Simulation summary

Within r²SCAN+rVV10 shifted to the HSE06 gap, orthorhombic CuSmBaSe2S in Cmcm is found to have a refractive index at 589 nm for light polarized along a of 2.79, a refractive index n_b at 589 nm of 2.70 and a n_c(589 nm) of 2.75.
Within r²SCAN+rVV10, trigonal CdBiCsCl6 in P312 is found to have a conduction-band density-of-states effective mass of 2.7 m_0, an effective density of states in the conduction band at room temperature of 1.1e+20 per cm³, a splitting between the lowest and second-lowest conduction bands of 0.19 eV, a valence-band hole effective mass of 31 m_0, a m*_DOS,h of 20 m_0 and an effective density of states for holes at room temperature of 2.3e+21 per cm³.